At the LDA level, a (110) superlattice of perovskite BaTiO3 and BaZrO3 (2 and 2 cation planes in turn, stress-free, space group Pma2, pseudocubic axes a ≤ b) (remark: not checked against measurements) shows an average Ti polar off-centering along a of 0.000 Å, a b component of the average Ti polar displacement of 0.000 Å and an average polar displacement of Ti along c of 0.179 Å. According to r2SCAN+rVV10, a (001) SrTiO3/SrZrO3 perovskite SL (1/3 cation-layer sequence, fully relaxed, Pc symmetry, pseudocubic axes ordered a ≤ b) (remark: not checked against measurements; omits the quantum motion that keeps real SrTiO3 non-polar) has an average Ti polar off-centering along a of 0.153 Å, a b component of the average Ti polar displacement of 0.153 Å and an average polar displacement of Ti along c of 0.003 Å. At the LDA level, the layered Ruddlesden-Popper perovskite Ba5Ti4O13 (stress-free, space group Fmm2, the ideal Ruddlesden-Popper cell's axes a ≤ b) (remark: not checked against measurements) shows an average Ti polar off-centering along a of 0.067 Å, a b component of the average Ti polar displacement of 0.067 Å and an average polar displacement of Ti along c of 0.000 Å. At the LDA level, rutile TiO2 with 1 Ti replaced by Be and 2 by Sb in a supercell of 16 formula units (lowest in energy of the arrangements tried, relaxed to σij = 0, P1 space group, indexed on the ideal rutile cell with a ≤ b) (remark: not checked against measurements; the rutile cell is partly reconstructed; the rutile cell can't hold a distortion that may lower it; undoped rutile TiO2 comes out much too soft; includes local shifts around the defects) shows an average Ti polar off-centering along a of 0.027 Å, a b component of the average Ti polar displacement of 0.008 Å and an average polar displacement of Ti along c of 0.017 Å.